First-principles data

formula  space group  system  functional  remark  E$_{ads}$(H$_2$O) − E$_{ads}$(NH$_3$) on a metal or metalloid ion [eV]
α-quartz-type boron arsenate(10$\bar{1}$2)  -  -  r2SCAN meta-GGA  with the H2O and NH3 split  -0.45
CoMn$_2$AuO$_6$(001)  C2/m, no. 12  on: cation  r2SCAN+U  with the H2O and NH3 split  0.76